When an O atom (neighbours Ga at 1.86 Å (which has 3 O), In at 2.13 Å (5 O), In at 2.21 Å (5 O); 1.88 Å from the defect) at an O vacancy with one H 3.6 Å away (charge -1; as H on metal; the missing O was bonded to 3 In and 1 Ga; the metals nearest to the vacant site are Ga at 1.3 Å, In at 1.7 Å, In at 2.6 Å, In at 2.6 Å and In at 3.7 Å) in In-Ga-O in the amorphous phase (In:Ga at. ratio 3:1) is calculated with r2SCAN ΔSCF (remark: not checked against measurements; a learned potential made the glass; metals trap two of the electrons, and in HSE06 such forms are almost never as stable as charge +1; without the cell's charged background, about 0.2 eV higher per unit of positive charge), the O 1s core-level shift (CLS) from the mean O binding energy in the pristine film is -0.59 eV.
We ran HSE on the complex formed by iron substituting for gallium and zinc substituting for gallium in beta-gallia (No. 12) (charge 0, spin 2, on the Ga site with 4 O at a mean 1.84 Å and the Ga site with 6 O at a mean 2.00 Å, about C1 symmetry, nucleus: O with 3 Ga at 1.88 to 2.12 Å and 1 Fe at 1.99 Å, 1.99 Å from the atom with the most spin) and found that its p-orbital spin population in the atom's PAW sphere is 0.019 electrons.
We ran HSE06-D3(BJ) on the band of the umbrella of CH3 bonded to N (mixed with the antisymmetric deformation of CH3 bonded to Si; 2 modes per cell) at the reacting site after the step SiMe3(NMe2) → SiMe3* + NMe2* on uncovered MgO(100) (cell area 1.4 nm²) (remark: such values missed their lab check in r2SCAN+rVV10; the product may have lower forms) and found that its intensity-weighted harmonic frequency ΣI_iω_i/ΣI_i is 1431 cm^-1.
When the reaction O-H* + Co(iPr-amd)2 → O-Co(iPr-amd)* + HiPr-amd (first ligand exchange; iPr-amd = N,N'-diisopropylacetamidinato) on OH-terminated α-Al2O3(0001) with a bridging-OH coverage of 15.3 per nm² (1.37 nm² surface cell) is calculated with r2SCAN+rVV10 (remark: this method missed its lab check on barriers; the path ends above the lowest product, and the step's own rise may be far lower), the overall activation energy, largest rise from any state to a later one, with desorption included is 1.18 eV.
When the reaction Pt(PF3)* → Pt* + PF3* on Pt(111) is calculated with rev-vdW-DF2 (remark: this method missed its lab check), the activation barrier relative to the adsorbed reactant is 0.55 eV.
We ran rev-vdW-DF2 on r2SCAN+rVV10 geometries on one H2O molecule in amorphous La2Si2O7 (at one cell's lowest site, centred 2 Å from the nearest atom of the undisturbed glass, closest contact H to O 1.51 Å) (remark: not checked against measurements; a learned potential made the glass; bonds of the glass change; for the intact gas, which may also react with the glass) and found that its gas insertion energy E_ins (w.r.t. the free gas, negative for binding) is -0.89 eV.
When the etch step CHF3(g) → CF2 (near the surface, with no covalent bond to it) + F (on 2 Zr) + H (on 1 O) (CHF3 breaking its C-F bond) on adsorbate-free m-ZrO2(001) (1.07 nm² surface cell) is calculated with r2SCAN+rVV10 (remark: not checked against measurements; the surface is metastable, as it has a lower form), the E_ads before reaction (negative = bound) is -0.65 eV and the energy of the product relative to the separated reactants is -0.37 eV.
We ran r²SCAN on interstitial H near the interface of SiO2 on Si0.5Ge0.5(001) strained to Si (8.6 Å into the Si0.5Ge0.5 from interface 1, bonded to 1 Ge + 1 Si at charge +1, bonded to 1 Si at charge -1, Fermi level at the VBM of Si0.5Ge0.5, against H2 molecules) (remark: one site in one model; not checked against measurements) and found that its E_form(q = -1) is 1.58 eV.